Q: What does SevenNet-l3i5 (machine-learned potential) give for a neutral B interstitial in Hf4CNS2 (space group P-3m1) (32-atom cell, from the pure elements)?
A: The defect formation energy is 1.61 eV.

Q: What does r2SCAN give for neutral V_Li in ferroelectric lithium tantalate (pure-element reservoirs, 40-atom supercell) (remark: doubtful: it includes the strain energy of another functional's geometry)?
A: The defect formation energy is 5.60 eV.